Simulation summary

V_O+H complex in a-InWO with In:W = 5:1 by hybrid DFT (HSE06) (remark: a learned potential made the glass; not checked against measurements) → site-to-site variation (standard deviation) of the reaction energy per H, vacancy (q = 0) filled from H2 gas to give the filled vacancy (q = +1), Fermi level at CBM 1.03 eV